{"compound": "wolframite-type MgWO4", "space_group": "P2/c", "system": "Co substituting for W, 25% Co", "method": "PBEsol", "calculated gap between filled and empty levels [eV]": 0.378}
{"compound": "ramsdellite titania", "space_group": "No. 62", "system": "Ca_Ti, doped with 25% calcium", "method": "DD-PBE0", "calculated gap between filled and empty levels [eV]": 1.917, "net spin moment of the cell [μB]": 2, "largest spin moment on one atom [μB]": 1.036}
{"compound": "tungsten(VI) oxide", "space_group": "No. 113", "system": "Ir_W, 1-in-8 replacement", "method": "HSE06", "calculated gap between filled and empty levels [eV]": 1.262, "net spin moment of the cell [μB]": 3, "largest spin moment on one atom [μB]": 1.334}
{"compound": "SbS", "space_group": "P-3m1", "method": "r2SCAN-L", "calculated gap between filled and empty levels [eV]": 0.000}
{"compound": "Ga8P3As5", "space_group": "No. 160", "system": "neutral Vac_As (site 3 of 5), simulation box of 48 atoms", "method": "HSE06", "calculated gap between filled and empty levels [eV]": 0.000, "calculated widest gap near the Fermi level [eV]": 0.209}
{"compound": "HfTiSe4", "space_group": "No. 74", "system": "neutral Se_i, simulation box of 24 atoms", "method": "r2SCAN+rVV10", "remark": "doubtful: the moment doesn't fit the electron count, so bands are partly filled on this k-mesh", "calculated gap between filled and empty levels [eV]": 0.000}
{"compound": "Pb2SeTe", "space_group": "No. 12", "system": "neutral Vac_Se (site 1 of 2), simulation box of 36 atoms", "method": "PBEsol", "calculated gap between filled and empty levels [eV]": 0.000}
{"compound": "RuAgBi2O6", "space_group": "R3", "system": "neutral Bi vacancy (site 2 of 2), 30-atom cell", "method": "TPSSh", "remark": "doubtful: the moment doesn't fit the electron count, so bands are partly filled on this k-mesh", "calculated gap between filled and empty levels [eV]": 0.000, "net spin moment of the cell [μB]": 3.5, "largest spin moment on one atom [μB]": 1.707}
{"compound": "ilmenite cadmium metastannate", "space_group": "No. 148", "system": "Zr_Cd, 1-in-8 replacement", "method": "DSH", "calculated gap between filled and empty levels [eV]": 0.000}
{"compound": "Sn5Ge7Si4", "space_group": "P3m1", "method": "HISS", "calculated gap between filled and empty levels [eV]": 0.000}
{"compound": "V2O3F3", "space_group": "No. 1", "system": "Nb_V (site 1 of 4), 1-in-12 replacement", "method": "HSE06", "calculated gap between filled and empty levels [eV]": 3.065, "net spin moment of the cell [μB]": 6, "largest spin moment on one atom [μB]": 0.794}
{"compound": "Sb4Te3", "space_group": "No. 166", "system": "S_Te (3-fold site), doped with 8.33% sulfur", "method": "HSE06", "calculated gap between filled and empty levels [eV]": 0.000}